Fe3Ni2 (100) surface in Pmna, No. 53, 6.0 Å thin film by DFT-PBEsol => WF 4.95 eV
hexagonal GeSb4Te7 in P-3m1, No. 164, carbon on the germanium site, site fraction 1/4 by DFT-HSE06 => calculated widest band gap in the vicinity of the Fermi level 0.584 eV, calculated occupied-unoccupied gap 0.584 eV [experimental value: GeSb4Te7 (amorphous): optical gap = 0.5 eV (film, optical transmission)]
Sr2Pt2Al3 (001) surface in C2/m, No. 12, 19.4 Å thin film by DFT-HSE06 => WF 3.22 eV
Pt3Al in Pm-3m, No. 221, gallium on the aluminum site, site fraction 1/8 by rev-vdW-DF2 (remark: doubtful: it includes the strain energy of another functional's geometry) => substitutional energy 1.07 eV
HfTiSn in P63/mmc by PET-OMAD-S (machine-learned potential) => atomic volume 19.6 Å³ per atom
InGa4NAs4 in R3m, (11-20) surface, 3.9 Å film by r2SCAN+D3(BJ) => E_vac − E_VBM 5.55 eV
hcp Al (10-11) surface, 19.6 Å thin film by DFT-r2SCAN => E_surf 0.95 J/m2 [experimental value: Al (fcc, Fm-3m): mean surface energy = 1.169 J/m² (polycrystal, ultrasonic measurement)]
Zr2CuSi4 in Cmcm, No. 63 by DFT (LDA) => electronic density of states near the Fermi level (within about 0.4 eV) 0.283 states/eV per atom